DFT results

| Compound | Symmetry | Theory | Remark | Formation energy from the elements [eV per atom] |
|---|---|---|---|---|
| Pd₇Te | #225 | vdW-DF3-opt1 | - | -0.10 |
| Cd₅S₄Te | #160 | HSE06 hybrid DFT | - | -0.72 |
| AlSe | P63/mmc | MS2 | doubtful: it includes the strain energy of another functional's geometry | -0.40 |
| Al₅MoNbPt | #25 | DFT-LDA | doubtful: it includes the strain energy of another functional's geometry | -0.48 |
| GaV₂ | #139 | r2SCAN meta-GGA | - | -0.25 |
| CaCdOSe | P63mc | PBEsol+D3 | - | -1.74 |
| KLiO | #139 | MACE-MPA-0 (machine-learned potential) | - | -1.44 |
| CuGa₂LiS₃Se | #8 | TM | doubtful: it includes the strain energy of another functional's geometry | -0.77 |
| CaTe₆Zn₅ | #162 | r2SCAN meta-GGA | - | -0.45 |
| AlCaO₆SrTa | #216 | DFT-LDA | - | -3.60 |
| Be₂CdSe₄Zn | #7 | OFR2 | doubtful: it includes the strain energy of another functional's geometry | -0.77 |
| Au₂CdS₃SeSn | #8 | PET-MAD-S 1.6 (machine-learned potential) | - | -0.32 |
| InNi₃Sn₂ | #155 | r2SCAN meta-GGA | - | -0.16 |
| Al₃Hf₂W | #166 | DFT (PBEsol) | - | -0.34 |
| CaCd2O3 | P-3m1 | r2SCAN meta-GGA | - | -1.94 |
| CHf₃N₃Nb | #25 | optB88-vdW | doubtful: it includes the strain energy of another functional's geometry | -1.72 |
| B₄Lu₃Y | #8 | PET-OMAD-S (machine-learned potential) | - | -0.38 |
| MnCo2Al3 | P4/mmm | AM05 | - | -0.50 |
| LaAgSeS | P3m1 | DFT (PBEsol) | - | -1.31 |
| CdLiNbPt | #216 | PET-OMat-S (machine-learned potential) | - | -0.32 |
| TiPdNiAu | I-4m2 | DFT-LDA | doubtful: it includes the strain energy of another functional's geometry | -0.49 |
| HfRuTiSi2 | I-4m2 | MACE-MPA-0 (machine-learned potential) | - | -0.71 |
| CaPdF6 | Fm-3m | HSE06 hybrid DFT | - | -2.41 |
| Mn₅Os | #65 | r2SCAN meta-GGA | doubtful: it relaxed to a cell whose proportions differ from the given one's by over 8% | 0.01 |
| LaOsGe3 | I4mm | rev-vdW-DF2 | - | -0.44 |
| CaCsFH₂ | #123 | PET-MAD-S 1.6+D3(BJ) (machine-learned potential) | - | -1.62 |
| NaS₂TlZn | #12 | BEEF-vdW | - | -0.80 |
| Se₂SnTe₂Zn₃ | #160 | r2SCAN+rVV10 | - | -0.38 |
| BeMg2ZnSeTe3 | Amm2 | r2SCAN meta-GGA | - | -0.83 |
| Al₆Nb₃Ni₂W | #160 | PET-OMat-S (machine-learned potential) | - | -0.44 |
| ZnAu2Al | P63/mmc | SOGGA | - | -0.24 |
| As₄Ge₂MgZn | #7 | optB88-vdW | doubtful: it includes the strain energy of another functional's geometry | -0.19 |